Computed values

Cp/RhAl(110) (Al/Rh-terminated), 1.01 nm² of surface per periodic cell
functional: r²SCAN+rVV10//rev-vdW-DF2
remark: not checked against measurements; a forced packing, past saturation
average formation energy per adsorbate at a coverage of 5.9 nm⁻², relative to gas-phase CH4 and H2: 7.19 eV

vacuum-separated Hf0.5Zr0.5O2 (111) slab containing 8 cation planes and constructed from the non-centrosymmetric orthorhombic structure (space group Pca2_1), polar axis along c, alternating Hf and Zr planes, 4 H2O adsorbed per 45 Å² surface cell on each side
functional: one-shot HSE06 on r²SCAN+rVV10 orbitals and geometries
remark: not checked against measurements; includes the effect of the field from its faces' net charge
slab energy in excess of the bulk crystal and free H2O at 0 K, divided by the total area of both surfaces: -0.017 J m⁻²
E_rel w.r.t. monoclinic P21/c bulk and H2O(g) at 0 K: 63.1 meV per cation

ligand redistribution MoO2Br2(g) + Zn(C2H5)2(g) → MoO2(C2H5)Br(g) + Zn(C2H5)Br(g)
functional: PBE0-D3(BJ)//ωB97X-D3(BJ)
remark: not checked against measurements
ΔH‡(298 K) relative to separated reactants on the singlet surface: 0.4 kJ mol⁻¹

rutile TiO2 with 2 Al for Ti and 1 O vacancy in 16 formula units, lowest arrangement found, (101) film at -2% biaxial strain, space group P1, the ideal rutile cell's axes
functional: DFT-LDA
remark: not checked against measurements; the rutile cell can't hold a distortion that may lower it; for one orientation of the dopants; undoped rutile TiO2 comes out much too soft; includes local shifts around the defects
mean Ti polar displacement along the a axis: 0.032 Å
mean polar displacement Δ_Ti along b: 0.032 Å
average c-axis polar displacement of titanium atoms: 0.000 Å

SiH3I adsorbed on Co/Si-terminated CoSi(100)
functional: rev-vdW-DF2
remark: some starts fell apart, so it may be short-lived
minimum adsorbate–surface Si–Co distance: 2.23 Å
minimum adsorbate–surface H–Co distance: 1.54 Å
minimum adsorbate–surface I–Co distance: 2.59 Å
longest Si-H bond length in the adsorbate: 1.81 Å
d(Si–I) in the adsorbate: 2.71 Å

B2 RuAl (Pm-3m), Si_{Ru}
functional: r2SCAN meta-GGA
remark: not checked against measurements
triply degenerate eigenvalue of the elastic dipole tensor (> 0 for dilatation of the crystal): 1.6 eV

face-centered cubic Au, Li_{Au}
functional: DFT (PBEsol)
remark: this method missed its lab check
triply degenerate eigenvalue of the elastic dipole tensor (> 0 for dilatation of the crystal): -4.0 eV

gaseous SiF2I2, 10 Pa diluted in 100 Pa N2
functional: unimolecular rate theory on r²SCAN-D4//PBE0-D3(BJ)
remark: the same calculation in ωB97M-V missed its lab check on main-group rates
log10 of an upper bound on the total one-step unimolecular decomposition rate in s⁻¹ at 100 °C: -25.0
log10 of an upper bound on the total one-step unimolecular decomposition rate in s⁻¹ at 200 °C: -16.8
log10 of an upper bound on the total one-step unimolecular decomposition rate in s⁻¹ at 300 °C: -11.5
log10 of an upper bound on the total one-step unimolecular decomposition rate in s⁻¹ at 400 °C: -7.9
temperature at which the upper bound on the total single-step unimolecular decomposition rate constant reaches 0.01 s⁻¹: 685 °C